detailed balance with unit sticking on RPBE//rev-vdW-DF2 predicts that MoF5* on the Mo/N-terminated β-Mo2N(001) surface (remark: the same calculation in rev-vdW-DF2 missed its lab check on binding energies) has a lg(k_des/s⁻¹) at T = 200 °C of -21.5, a lg(k_des/s⁻¹) at T = 300 °C of -14.4 and a lg(k_des/s⁻¹) at T = 400 °C of -9.4. HISS + transition-state theory with r2SCAN prefactors predicts that oxygen vacancy in 4:1:1 amorphous In-Ga-Zn oxide (In:Ga:Zn cation ratio) (sample #5, 174 atoms) (remark: a learned potential made the glass; not checked against measurements; a lower path may be missing) has a common logarithm of the defect's diffusion coefficient in cm² s⁻¹, charge state +2, 100 °C of -23.9, a common logarithm of the defect's diffusion coefficient in cm² s⁻¹, charge state +2, 200 °C of -19.0, a common logarithm of the defect's diffusion coefficient in cm² s⁻¹, charge state +2, 300 °C of -15.8 and a common logarithm of the defect's diffusion coefficient in cm² s⁻¹, charge state +2, 400 °C of -13.6.